Calculated properties

With PBE, we obtain for BrMg2P (P3m1, no. 156) (-1.2% equibiaxial strain in (0001)) (remark: without LO-TO splitting) a maximum zone-center phonon frequency (no LO-TO splitting) of 328 cm^-1.
Calculations on CuIrPtRu (P4mm, no. 99) with rSCAN yield a formation energy per atom of -0.05 eV/atom.
With PBE, we obtain for Be3CaO4 (P-62c, no. 190) (remark: without LO-TO splitting) a maximum zone-center phonon frequency (no LO-TO splitting) of 1014 cm^-1.
With PBE, we obtain for Hf2ZrWSi4 (Pmmm) (at 12 GPa) an average volume per atom of 15.7 Å³/atom.
Calculations on N5Ti4V (R-3m, no. 166) (+0.75% equibiaxial strain in (11-20)) with r2SCAN yield an average volume per atom of 9.4 Å³/atom.
With PBE, we obtain for CuZnO2 (P-4m2) a density of states N(E) averaged over approximately EF ± 0.2 eV of 0.596 states/eV per atom, a VRH shear modulus G of 25.38 GPa, a Hill Young's modulus EH of 71.53 GPa, a C11 of 185.4 GPa, a C12 of 90.04 GPa and a C13 of 124.3 GPa.
Calculations on SrMgOS (R3m) with PBEsol yield an average volume per atom of 17.3 Å³/atom.
With HSE06@PBE, we obtain for HfO8Sn3 (P2, no. 3) a computed bandgap energy of 4.03 eV.
With PBE, we obtain for GeSi2 (Cm) (at 4 GPa) a lattice parameter a of 14.40 Å, a length of lattice vector b of 3.862 Å, a lattice constant c of 9.237 Å, a ρ of 3.467 g cm⁻³, an average nearest-neighbor distance of 2.354 Å and a shortest Si nearest-neighbour distance of 2.329 Å.
Calculations on ordered Hf0.5Ti0.5N (P-3m1, no. 164) with PBEsol yield a density of states N(E) averaged over approximately EF ± 0.2 eV of 0.423 states/eV per atom and an average electron speed at the Fermi level of 4.070 10⁵ m/s.
With LDA, we obtain for HgSe6Zn5 (Pm, no. 6) (+1% equibiaxial strain in (001)) an average volume per atom of 23.1 Å³/atom.
With GW (G0W0 from PBE), we obtain for GeO6Si2 (C2, no. 5) a computed direct band gap of 8.165 eV.
With WC, we obtain for an isolated sheet of ReSeTe a density of states N(E) averaged over approximately EF ± 0.2 eV of 0.798 states/eV per atom.
With PBE, we obtain for CaHfP4Pd4 (C2/m, no. 12) (under uniaxial strain of -1% in the [010] direction) a lattice parameter a of 10.98 Å, a length of lattice vector b of 3.971 Å, a lattice constant c of 8.350 Å, a ρ of 7.555 g cm⁻³, an average nearest-neighbor distance of 2.405 Å and a shortest Pd nearest-neighbour distance of 2.323 Å.
With PBEsol, we obtain for NiCu4 (R-3m) a lattice parameter a of 2.496 Å, a lattice constant c of 30.72 Å, a ρ of 9.408 g cm⁻³, an average nearest-neighbor distance of 2.485 Å, a shortest Ni nearest-neighbour distance of 2.478 Å and a maximum first-shell bond length around nickel of 2.496 Å.
With PBE, we obtain for CuNbO2S (Cc) a formation energy per atom of -1.43 eV/atom.
With MACE-MPA-0 (machine-learned potential), we obtain for AlInO3 (R3c, no. 161) (under uniaxial strain of -1.5% in the [11-20] direction) a strain energy per atom of 1.950 meV per atom and a longitudinal stress in uniaxial tension (+) or compression (−) of -3.930 GPa.
Calculations on LuGa2AlO6 (R3) with MACE-MPA-0 (machine-learned potential) yield a min. optical phonon freq. at Γ (imag. as negative) of 137.7 cm^-1.
With MACE-MPA-0 (machine-learned potential), we obtain for GaAlBi2 (P3m1) a bulk elastic modulus of 45 GPa.
Calculations on an isolated sheet of BrCrS with PW91 yield a magnetization M of 1.00 μB per atom.
With PET-MAD-S 1.6 (machine-learned potential), we obtain for GeScSiV (Pmc21, no. 26) an average volume per atom of 15.9 Å³/atom.
With LDA, we obtain for a sheet of Sb4Se3Te3 (-3% biaxial strain in its plane) a valence band maximum below the vacuum level of 4.86 eV.
With HSE06, we obtain for an isolated sheet of ordered In0.5Ga0.5S (remark: doubtful) an E_vac − E_CBM of 4.26 eV.
With MACE-MPA-0 (machine-learned potential), we obtain for Sr2HfTiO6 (C2/m) (remark: without LO-TO splitting) a maximum zone-center phonon frequency (no LO-TO splitting) of 793 cm^-1.